Within DFT (r2SCAN), the hydrogen interstitial (H_i) in sapphire (alumina) (charge state +1) is found to have a Bader partial charge q on one aluminum atom lying 2.3 Å from the defect center of 2.51 e, a Bader partial charge q on one aluminum atom lying 2.4 Å from the defect center of 2.51 e, an average net Bader charge of 3 oxygen atoms at a distance of 2.6 Å from the defect centre of -1.67 e, a Bader partial charge q on one aluminum atom lying 2.6 Å from the defect center of 2.51 e, a Bader partial charge q on one aluminum atom lying 2.9 Å from the defect center of 2.51 e and a Bader partial charge q on one oxygen atom lying 2.9 Å from the defect center of -1.67 e.
Within r²SCAN on r²SCAN+rVV10 geometries, a surface Al atom (bonded to F and 3 N; 1.7 Å below the adsorbate-free surface's top heavy atom; one of 3 alike) beside reacted AlCl3 (split into AlCl2 (on Al and F) and Cl (on Al)) on AlN(0001), with three F for every four top Al atoms (coverage 1.00 per nm²) (remark: the slab has an unscreened polarization field; other products may be lower) is found to have an initial-state Bader charge of Al (no core hole) of 2.43 e, a Bader charge on Al in the core-hole state, including the charge of the hole of 2.77 e and a highest minus lowest initial-state Al 2p3/2 core-level shift (CLS) among like atoms of 0.06 eV.